[r2SCAN+U] Bi17W3O33 (P1): bulk modulus = 47 GPa
[DFT-r2SCAN] YAsTe (Pnma), gap: own, wavelength: 589, thickness: 500: calculated height of the onset of absorption above the band gap = 0.03 eV, calculated Kane energy of the transition across the least direct gap = 1.18 eV, refractive index at 589 nm = 4.39, birefringence at 589 nm = 1.076
[DFT-r2SCAN] OsGe(210) (P213): surface energy = 1.80 J/m2
[phonons at Γ and the response to a field (r2SCAN)] BeCdGe2P4 (I-4): static permittivity, as AMSET was given it = 12.1, polar phonon's effective energy = 44 meV
[DFT-r2SCAN] Ca2MnZn2As2O2(107) (I4/mmm): work function = 2.71 eV
[r2SCAN, from the optical spectrum] MnBe2 (P63/mmc): plasma energy of the free electrons = 1.79 eV
[PBEsol, with HSE06's band energies] ZnBeO2 (I-42d): acoustic phonons' share of the electrons' resistance, to the nearest 5% = 10 %, momentum relaxation time of electrons = 43 fs, electron mobility from full matrix elements, along the best axis = 200 cm²/(V s), size of the Seebeck coefficient with 10¹⁸ electrons per cm³, by that model = 320 μV/K, electrons' density-of-states mass on HSE06's bands = 0.39 mₑ, electron mobility in the basal plane, where the crystal is tetragonal, trigonal or hexagonal = 200 cm²/(V s)
[r2SCAN+rVV10] alpha-silver antimony sulfide (C2/c): formation energy = -0.26 eV/atom [observed: AgSbS2 (phase not stated): formation enthalpy = -103 kJ/mol (298 K, EMF)]
[r2SCANh, of the electrons alone, at long wavelengths] Bi2Mo2O9 (Pbcn): birefringence = 0.191, refractive index = 2.312
[DFT-r2SCAN] Sn5SbTe4 (I4/mmm), (110) surface: work function = 4.34 eV
[DFT-r2SCAN] Ba2La2MgTi3O12 (P1): magnetic moment = 0.00 μB/atom
[DFT-r2SCAN] BaCaFeN2 (C2/m): volume = 19.7 Å³/atom
[r2SCAN+DMFT at 600 K, paramagnetic, with an assumed rate for phonons] CuRuO4 (Cmmm), double counting: following, bands: r2scan, kelvin: 600 (remark: with mostly assumed scattering): resistivity at 600 K by DMFT = 66 μΩ cm, Seebeck coefficient at 600 K by DMFT = 2.7 μV/K
[DFT-r2SCAN] CuGePS (R3m): mean absorption of a small sphere in water from 400 to 700 nm = 5.9 μm² per μm³
[Boltzmann equation in r2SCAN] CsAsTeO6 (P312): share of the lattice thermal conductivity that is tunnelling between modes at 300 K by the Boltzmann equation in r2SCAN = 2.06 %, ratio of the best direction's lattice thermal conductivity to the worst's at 300 K by the Boltzmann equation in r2SCAN = 7.12, lattice thermal conductivity in its worst direction at 300 K by the Boltzmann equation in r2SCAN = 1.22 W/(m K), mean width of the phonons, as a share of their frequency, at 300 K by the Boltzmann equation in r2SCAN = 1.11 %, mean lattice thermal conductivity in r2SCAN at 300 K = 6.2 W/(m K)
[DFT-r2SCAN] Y4Mg3Zn (Im-3m): magnetic moment = 0.13 μB/atom